bare monoclinic HfO2(001), surface Hf atom (bonded to 6 O, and to Cl of the adsorbate; 1.1 Å below the adsorbate-free surface's top heavy atom) beside intact adsorbed BCl3, coverage 0.95 per nm² by r²SCAN ΔSCF on r²SCAN+rVV10 geometries (remark: its lab check passed, but had no case like this; the surface is metastable, as it has a lower form; at best metastable, as a reacted form is lower; a bond of the surface opens; less sure for a transition metal in a compound) -> Hf 4f7/2 core-level shift with respect to the substrate line -0.26 eV, initial-state Hf 4f7/2 chemical shift referenced to the substrate signal -0.41 eV, final-state (screening) contribution to the Hf 4f7/2 binding energy shift from the substrate line 0.15 eV